First-principles data

DFT (r2SCAN) gives CsNaLiYBi$_2$ [Pbcm] a magnetic moment per atom of 0.0 μB per atom.
DFT (r2SCAN) predicts that CaRuSiSe$_5$ [P1] has a D$_{calc}$ of 4.78 g/cm3, a signed distance to the hull of all other phases (positive above) of 72 meV/atom, a cohesive energy of 4.11 eV/atom and an electronic density of states at the Fermi level N(E$_F$) of 0.08 per eV per atom.